{"compound": "Ca2Rh2Zn3Ga", "space_group": "Cm", "method": "r2SCAN", "shear modulus [GPa]": 27.0, "Young's modulus E [GPa]": 71.4, "negative ratio of transverse to axial strain": 0.32, "density ρ [g cm⁻³]": 6.13, "bulk modulus B [GPa]": 64.7, "universal anisotropy index (5G_V/G_R + K_V/K_R − 6)": 0.81}
{"compound": "orthorhombic Mg2CoB6", "space_group": "No. 55", "method": "r2SCAN", "cobalt 3d occupation number per atom": 7.8, "band center ε_3d − E_F of occupied Co states [eV]": -2.48, "boron 2p occupation number per atom": 2.8, "band center ε_2p − E_F of occupied B states [eV]": -4.49}
{"compound": "tetragonal Ba4GeP4", "space_group": "No. 137", "method": "HSE06", "theoretical band-gap energy [eV]": 1.0}
{"compound": "TiVBr6", "space_group": "P-31m", "method": "r²SCAN+U+rVV10", "volume [A^3/atom]": 28}